| compound | symmetry | case | method | remark | substitutional energy [eV] |
|---|---|---|---|---|---|
| AlB2P3 | P63mc | Ge substituting for B (site 2 of 2), 1 in 16 | r2SCAN | - | 1.72 |
| intermetallic TiRhPtAu | I-4m2 | Ga_Au, 1 in every 8 substituted | r2SCAN+SOC | - | -1.43 |
| wurtz-stannite Ag2CdSiS4 | - | Sn_Si, 1 in every 4 substituted | LDA | doubtful: it includes the strain energy of another functional's geometry | 1.20 |
| barium zirconate (BaZrO3) | Imma | Sc_Zr, 1 in every 8 substituted | PBEsol | - | 2.49 |
| SnGe2Si4 | P1 | Tl substituting for Sn (next to 1 Ge, 1 Si and 2 Sn), 1 in 4 | LDA | doubtful: it includes the strain energy of another functional's geometry | 0.47 |
| NiAs-type titanium monosulfide | - | F_S, 1 in every 18 substituted | PBEsol | - | 0.23 |
| intermetallic Zr5CoPb3 | P6_3/mcm | Al_Co, 1 in every 4 substituted | LDA | doubtful: it includes the strain energy of another functional's geometry | -0.52 |
| barium lanthanum telluride BaLaTe2 | R3m | Sr_Ba, 1 in every 7 substituted | optB88-vdW | doubtful: it includes the strain energy of another functional's geometry | 0.25 |